First-principles data

crystal, space group, system, experiment, method, remark, work function [eV]
NiTa2S6, #12, "sheet, 1-layer slab", -, r2SCAN+D3(BJ), doubtful, 5.68
RhNiAl2, -, "(110) film, about 12 Å thick, with Co for the outermost Al", -, GGA-PBEsol, -, 5.02
CaY2Cu6, #191, "(10-10) facet, slab thickness = 6.3 Å", -, GGA-PBEsol, -, 3.77
EuCrO3, -, "(001) film, about 8 Å thick, with Se for the outermost O", -, r²SCAN, -, 6.03
Cu3Ge, #221, "(111) facet, slab thickness = 14.8 Å", "Cu3Ge (ε1, orthorhombic, Pmmn): work function = 4.47 eV (film, epitaxial on c-plane sapphire, average, calibrated against HOPG, KPFM)", GGA-PBEsol, -, 4.81
PbFAt, -, "Ag substituting for Pb in a sheet, 1 in 8", -, GGA-PBEsol, doubtful, 5.50
Sc4AsTe4, C2/m, "(010) surface, 8.0 Å film", -, r²SCAN, -, 4.01
NbRhAs2, #62, "(001) facet, slab thickness = 12.7 Å", -, r2SCAN+SOC, -, 4.58
LaTaGe, #129, "(100) facet, slab thickness = 6.1 Å", -, r2SCAN+SOC, -, 3.35
RuPtNi2Al2, P4mm, "(110) surface, 7.9 Å film", -, r2SCAN+rVV10, -, 4.97
VMo2C2, #166, "(11-20) facet, slab thickness = 10.3 Å", -, DFT-LDA, -, 4.55
CrRh3, P-6m2, "(11-20) surface, 4.0 Å film", -, r2SCAN+rVV10, -, 4.47
Sc5MnCu4, P4/mmm, "(110) surface, 9.0 Å film", -, GGA-PBEsol, -, 3.57
Ir5CoAl4, -, "(110) film, about 8 Å thick, with Cu for the outermost Co", -, GGA-PBEsol, -, 5.11
SrCuNiP2, #119, "(100) facet, slab thickness = 12.0 Å", -, HSEsol, -, 3.50
YRuSn3, #107, "(100) facet, slab thickness = 9.3 Å", -, r²SCAN, "doubtful: the cells may differ in a second way, such as a distortion that only some of them made, so their differences needn't come from the stated change", 4.28
Nb4CrSi3, -, "(101) film, roughly 9 Å in thickness, outermost Nb sites occupied by Ta", -, r²SCAN, -, 4.24
ZnAl3, #123, "(110) facet, slab thickness = 4.0 Å", -, WC, -, 4.40
BaIr2Sn2, #139, "(100) facet, slab thickness = 8.9 Å", -, r²SCAN, -, 3.74
SrLaZn2Si2, -, "(11-20) film, with a thickness of about 8 Å, orientation given in the ordered crystal's own axes", -, GGA-PBEsol, -, 3.38
ZrPd2Cu, #59, "(100) facet, slab thickness = 9.1 Å", -, r2SCAN+SOC, -, 4.35
ScGe2, #63, "(001) facet, slab thickness = 5.7 Å", -, r²SCAN, -, 3.93
ZrV2B2, #139, "(100) facet, slab thickness = 8.5 Å", -, HSE, -, 4.22
Zr2MoGe2, P4/mbm, "(101) surface, 9.9 Å film", -, HSE, -, 3.75
Rb2Pd3S4, Fddd, "(010) surface, 10.7 Å film", -, r²SCAN, -, 4.22
Rh5Si3, #55, "(010) facet, slab thickness = 15.2 Å", -, DFT-LDA, -, 4.45
Sc8Ta, #139, "(001) facet, slab thickness = 4.5 Å", -, HSE03, -, 2.96
ScZnIn, #186, "(11-20) facet, slab thickness = 6.7 Å", -, HISS, -, 4.35
Sr3Ir2Ga4, C2/m, "(010) surface, 4.5 Å film", -, HSE12s, -, 2.81
KYTe2, R-3m, "(10-10) surface, 12.8 Å film", -, r²SCAN, -, 4.21
RhSbO4, #109, "(100) facet, slab thickness = 9.8 Å", -, r²SCAN, -, 6.25
AuZn5, P-62m, "(10-10) surface, 4.1 Å film", -, GGA-PBEsol, -, 4.14